Calculated properties

crystal	method	remark	barrier height from the adsorbed reactant to the transition state [eV]	Ea,app (from the gas-phase reactant) [eV]
elementary step CH2CO* + * → CH2* + CO* on Ru(10-15)	RPBE//rev-vdW-DF2	the saddle is mainly another motion than the bond's breaking	0.25	-1.02